the oxidative attack of aqueous H2O2, accompanied by the H3O⁺ ion, on the Ge–Si bond of the Ge(SiH3)(OH)2-SiH3 cluster representing SiGe (3 extra explicit H2O, preassociated etchant at 1 mol/L, multistep oxidation) was studied in ωB97M-V/SMD//B3LYP-D4 (remark: this method missed its lab check), where its Gibbs energy of the third transition state relative to the separated reactants (2 Ge-O bonds form, O-O breaks and 2 H transfers, 25 °C) equals 54.9 kJ/mol.